4H-carborundum, B-Mg pair (B(Si)–Mg(Si)), 4H polytype, charge 0, C1 symmetry, atom: the defect's B, with 4 C as neighbours
functional: DFT (r2SCAN)
remark: the ground state's spin is unsure
on-site force constant along the stiffest axis (all other atoms fixed): 17.8 eV/Å²
on-site force constant along the intermediate principal axis (all other atoms fixed): 15.2 eV/Å²
lowest eigenvalue of the single-atom Hessian (all other atoms frozen): 11.3 eV/Å²